When ScTiB4 [Pmmm, No. 47] is calculated with DFT (r2SCAN), the E_f is -1.0 eV per atom.
We ran r2SCAN with the coupling to phonons on ZrNbC2 [R-3m] (spin-orbit: if heavy) and found that its Sommerfeld constant from r2SCAN with any spin-orbit coupling correction included is 4.66 mJ/(mol K²).
We ran r2SCAN+rVV10 on the (100) surface of Ag2Hg2CdTe4 [I-42m] and found that its surface energy per unit area is 0.4 J m⁻².
When TiO(SeO3) [P2_12_12_1, No. 19] is calculated with r2SCAN+rVV10, the energy relative to the most stable decomposition products is 31 meV per atom.
When K3OI [Pm-3m, No. 221] (temperature: 300) is calculated with Boltzmann equation in PET-MAD, on a structure that the potential relaxed and DFT didn't, the off-diagonal fraction κ_OD/κ_L at 300 K (phonon Boltzmann transport, MLFF) is 13.00 %, the proportion of heat-carrying phonon scattering due to 4-phonon interactions at 300 K (Peierls-Boltzmann equation, machine-learning force field) is 28.0 %, the phonon mean free path at 50% cumulative lattice thermal conductivity at 300 K (BTE, machine-learning potential) is 4.1 nm, the 300 K lattice thermal conductivity (LTC) along a from the Peierls–Boltzmann equation using a machine-learned potential is 0.90 W/(m K), the MLIP-based phonon thermal conductivity in the b direction at 300 K from Boltzmann transport theory is 0.90 W/(m K) and the κ_L,c(300 K) from MLIP + phonon BTE is 0.90 W/(m K).
We ran DFT (r2SCAN) on NdAlO3 [R-3c, No. 167] and found that its dn_avg/dP is 0.43 10⁻³ per GPa, its maximum stress-optic coefficient is 9.50 per TPa, its maximum M_2 (longitudinal acoustic mode) is 0.90 10⁻¹⁵ s³/kg and its maximum Brillouin figure of merit n⁷p²/(ρv) is 91.7 10⁻⁹ m² s/kg.
We ran r2SCAN+rVV10 on LiMg11HgAu5Al6O24 [P2/m, No. 10] and found that its volume is 10 Å³/atom.
We ran DFT (r2SCAN) on PbTi3O7 [C2/c] and found that its volume is 12 Å³/atom.
We ran HSEsol on BaScHfSbS6 [Pc, No. 7] and found that its magnetic moment is 0.0 μB per atom.
When YCo4Sn3Sb9 [R3, No. 146] is calculated with r2SCAN+rVV10, the shear modulus of elasticity is 53 GPa and the Young's modulus (Y) is 134 GPa.
When spinel ZnIn2O4 is calculated with DD-r2SCANH with spin-orbit coupling, the computed energy band gap is 3.9 eV.
We ran r2SCAN with independent particles and HSE06's gap, where absorption reaches 1 per μm on orthorhombic Ga2Se3 (remark: by direct transitions alone, 0.45 eV above the indirect gap) and found that its photon energy at α = 1 × 10⁴ cm⁻¹ is 1.94 eV.